At the GGA-PBEsol level, a neutral oxygen interstitial (O_{i}) in Sr2ScRuO6 (R-3, no. 148) (30-atom cell) (remark: not the ground state; doubtful: the moment doesn't fit the electron count, so bands are partly filled on this k-mesh) shows a DOS within ~0.4 eV of E$_{F}$ of 0.247 states/eV per atom, a spin polarization near E$_{F}$ of 32.21 %, a total spin moment m$_{s}$ of the cell of 8.637 μ_B and a largest single-site spin moment (m$_{max}$) of 1.524 μ_B.
At the GGA-PBEsol level, a neutral V vacancy (site 3 of 7) in V13Pd3 (Amm2) (32-atom cell) shows a DOS within ~0.4 eV of E$_{F}$ of 1.108 states/eV per atom.
At the GGA-PBEsol level, VNi$_{2}$Si$_{3}$ (No. 115) (remark: doubtful: the average over energy may be far from the value at the Fermi level itself, and can even change the other way) shows a DOS within ~0.4 eV of E$_{F}$ of 0.657 states/eV per atom.
At the OFR2 level, Pb incorporated on the Sn sublattice (Pb$_{Sn}$) in V$_{3}$Sn (No. 123) (1 in 8) shows a DOS within ~0.4 eV of E$_{F}$ of 0.926 states/eV per atom.
At the LDA level, Zn incorporated on the Si sublattice (Zn$_{Si}$) in MoNi$_{2}$Si$_{2}$ (No. 127) (1 in 12) shows a DOS within ~0.4 eV of E$_{F}$ of 0.481 states/eV per atom.
According to r2SCAN+D3(BJ), Nb$_{3}$W$_{4}$Mo$_{4}$ (No. 12) has a DOS within ~0.4 eV of E$_{F}$ of 0.456 states/eV per atom.
At the HISS level, a neutral Zr vacancy (site 2 of 2) in Zr3V2C5 (C2/m) (30-atom cell) shows a DOS within ~0.4 eV of E$_{F}$ of 0.162 states/eV per atom.
According to TM, Si substituting for Ti in δ′-Ti2N (I41/amd) (5% Si) has a DOS within ~0.4 eV of E$_{F}$ of 0.488 states/eV per atom.
According to MGGAC, a neutral interstitial C atom (C$_{i}$) in BaCaMgZn (No. 216) (32-atom cell) has a DOS within ~0.4 eV of E$_{F}$ of 0.757 states/eV per atom.
At the GGA-PBEsol level, Sb incorporated on the Co sublattice (Sb$_{Co}$) (12-fold site) in γ′-tetracobalt nitride (1 in 28) shows a DOS within ~0.4 eV of E$_{F}$ of 1.177 states/eV per atom, a spin polarization near E$_{F}$ of -63.54 %, a total spin moment m$_{s}$ of the cell of 39.12 μ_B and a largest single-site spin moment (m$_{max}$) of 1.928 μ_B.
At the AM05 level, the neutral Sb vacancy (V$_{Sb}$) in AuSnSb (No. 156) (27-atom cell) shows a DOS within ~0.4 eV of E$_{F}$ of 0.486 states/eV per atom.
At the HSE12 level, a neutral In vacancy in PdIn2 (I4/mcm) (24-atom cell) shows a DOS within ~0.4 eV of E$_{F}$ of 0.308 states/eV per atom.